crystal  case  theory  remark  O K-edge onset energy (σ = 0.25 Mb) [eV]  O K-edge absorption centroid position in the 528–548 eV window [eV]  O K-edge XAS peak position (1st of 3 peaks) [eV]  absorption peak position E<sub>peak</sub> at the O K edge (peak 2 of 3) [eV]  O K-edge XAS peak energy E<sub>peak</sub> (3rd of 3) [eV]
low-density a-InGaZnO<sub>4</sub> model with ρ = 5.24 g·cm⁻³  O atom (of a hydroxyl; neighbours In at 2.14 Å (which has 6 O), In at 2.17 Å (5 O); H at 0.967 Å; 0.97 Å from the defect) at interstitial H (charge +1; as a hydroxyl; nearest metals In at 2.6 Å, In at 2.7 Å, Ga at 3.0 Å, Ga at 3.1 Å and Zn at 3.1 Å), 1 eV broadening, energy scale calibrated to ZnO's measured peak  r2SCAN with half a core hole  such values missed their lab check; a learned potential made the glass  533.29  539.79  535.9  538.8  547.0